DFT results

We ran r²SCAN+rVV10 on sphalerite-type AlN with Mg and Ti occupying 8.33% and 8.33% of the cation sublattice, respectively (stress-free, one quasi-random Al40Mg4Ti4N48 cell) and found that its mean Bader charge of Al is 2.49 e, its mean Bader charge of Ti is 2.02 e, its mean Bader charge of Mg is 1.69 e and its mean Bader charge of N is -2.38 e.